We ran DFT-r2SCAN on ferroelectric LiO₃Ta and found that its energy of formation is -3.0 eV/atom. As measured, it has a formation enthalpy of -1419.2 kJ/mol (hexagonal, 298 K).